First-principles data

ScAl7N8 [Cm], interstitial P, an ordered alloy by DD-RSH-CAM (remark: a lower state may be missing; this method missed its lab check) => transition level above valence band (0/-1) 4.11 eV, transition level below conduction band (0/-1) 1.90 eV
cubic BAs [F-43m, #216], substitutional germanium impurity at the arsenic site (GeAs), charge state -1, free-carrier scattering neglected by HSE06 (partly with r2SCAN force constants) + T-matrix and Boltzmann transport (remark: the same calculation in r2SCAN missed its lab check on dopants that give free carriers; the change in the bonds probably reaches beyond the atoms calculated) => threshold defect concentration (lowering the lattice thermal conductivity at 300 K by 10%) 1.2e+19 cm⁻³, threshold defect concentration (lowering the lattice thermal conductivity at 300 K by 50%) 1.4e+20 cm⁻³
Rh5 on S-deficient monolayer MoS2 (freestanding, one S vacancy per 16 top S sites), best structure from the search, no reaction with the substrate by DFT-PBEsol (remark: the same calculation in r2SCAN+rVV10 missed its lab check) => energy per atom relative to the bulk metal 1.65 eV, binding energy per atom against free atoms (positive if bound) 5.03 eV
the gas-phase dissociative ionization e⁻ + FeBr2(CO)4 → FeBr(CO)4 + Br⁺ + 2 e⁻ by B2GP-PLYP-D3(BJ)//ωB97X-D3(BJ) (remark: not checked against measurements; the double hybrid and the other functionals disagree) => thermochemical threshold energy at 0 K 13.00 eV
NH3 adsorbed on Mo(110) precovered with 7.1 CO per nm², 1.12 nm² cell by rev-vdW-DF2 => shortest bond from adsorbate N to surface Mo 2.26 Å, N-H bond length within the adsorbate 1.03 Å
a-InGaZnO4 (low density, 4.75 g/cc), O atom (bonded to 2 In, 1 Ga and 1 Zn; 3.64 Å from the defect) at interstitial H (charge -1; as a hydroxyl; nearest metals Zn at 2.4 Å, In at 2.6 Å, In at 2.6 Å, In at 2.9 Å and Zn at 3.2 Å) by HSE06 on r2SCAN geometries (remark: such values missed their lab check; a learned potential made the glass; it may ionize in a larger cell; metals trap two of the electrons, and in HSE06 such forms are almost never as stable as charge +1) => quadrupole coupling C_Q of ¹⁷O 3.26 MHz
bare W(110) surface, reaction Hf(OtBu)4 → Hf(OtBu)3* + OtBu* (Hf(OtBu)4 = tetrakis(tert-butoxo)hafnium) at a full inhibitor layer of (dimethylamino)trimethylsilane (bound by SiMe3(NMe2) → SiC5H14N* + ½ H2; 2.0 per nm²), at a gas pressure of 10 Pa, in a 1.48 nm² simulation cell by transition-state theory on rev-vdW-DF2//r2SCAN+rVV10 (remark: not checked against measurements; from a constrained structure, not a true saddle; the final products' energy is unknown; the inhibitors move aside, over an unknown barrier; with estimated vibrations) => log10 of the net rate per site in s⁻¹, ignoring competing reactions (150 °C) -47.0, log10 of the net rate per site in s⁻¹, ignoring competing reactions (250 °C) -39.4, log10 of the net rate per site in s⁻¹, ignoring competing reactions (350 °C) -34.2
amorphous Si3N4 with 4.3 NH2 and 4.3 NH per nm², reaction PH2(tBu) → C4H10P* + H* (by P-H scission, with the H going to the surface's N, opening one of the surface's Si-N bonds; PH2(tBu) = (tert-butyl)phosphine), 1.16 nm² cell by r2SCAN+rVV10 (remark: this method missed its lab check on barriers; its edge-sharing tetrahedra may be unusually reactive; one patch of a glass that a learned potential made; the slab has a lower form) => activation barrier (from the adsorbed state) 1.74 eV, transition-state energy (relative to the separated reactants) 1.21 eV
amorphous SiO2 with 4.1 OH/nm², band of the umbrella of SiH3 bonded to O (one mode per cell) at the reacting site before the step O-H* + O-SiH3* → (O)2SiH2* + H2 (earlier: SiH3(NiPr2) binds at O-H and loses NiPr2 as HNiPr2), 1.5 nm² supercell by rev-vdW-DF2 (remark: not checked against measurements; one small patch, and a learned potential made the glass) => infrared intensity (per cell, field normal to the surface) 53 km/mol
NiAl [Pm-3m, #221], self-supporting film (orientation (110), thickness 0.61 nm), 3 atomic layers thick, top surface covered by an ordered hydrogen overlayer at 8.6 atoms nm⁻² by DFT (r2SCAN) => density of states at the Fermi level (per atom of the conductor) 0.478 states/(eV atom)
HfZrO4 [Pc], Ga on Hf's site, polar orthorhombic phase, Hf and Zr in alternate (001) planes, charge +1, spin 1, about C1 symmetry, nucleus: O with 1 Ga at 2.01 Å, 1 Zr at 2.35 Å and 1 Hf at 2.47 Å, with the most spin by hybrid DFT (HSE06) (remark: a lower, rearranged state exists) => net p spin on the atom (in its PAW sphere) 0.716 electrons
the gas-phase addition MoO2I2 + SiH4 → MoH(O)(SiH3O)I2 by PW6B95-D3(BJ)//ωB97X-D3(BJ) (remark: not checked against measurements) => reaction enthalpy at 298 K -61.4 kJ/mol